{"formula": "K2CrOF5", "sg": "Cmcm", "xc": "TM", "remark": "doubtful: it includes the strain energy of another functional's geometry", "ΔEf [eV atom⁻¹]": -2.62}
{"formula": "Co₅Ni", "sg": "P6̄2m", "case": "V_Ni⁰ center, 36-atom cell, Ni-rich", "xc": "OFR2", "remark": "doubtful: it includes the strain energy of another functional's geometry", "ΔEf [eV]": 1.87}
{"formula": "RbLiBr2", "sg": "Immm", "xc": "HSE12s", "computed minimum vertical band gap [eV]": 5.486}
{"formula": "CdHg₂Zn₂Se₅", "sg": "R3m", "xc": "r²SCAN+rVV10", "remark": "doubtful: the gap is so narrow that the bands may be inverted", "me* [mₑ]": 0.04}